Calculated properties

tetragonal Cs<sub>2</sub>Sr<sub>2</sub>PAs (P4mm, no. 99), neutral cesium vacancy (V<sub>Cs</sub>) (next to 1 P), supercell of 24 atoms by r2SCAN => largest shift of a host atom 0.353 Å